Simulation summary

Within PBEsol, Si(001) + 1 P + 1 H (structure 19180a) is found to have an energy referenced to the starting point of -2.00 eV.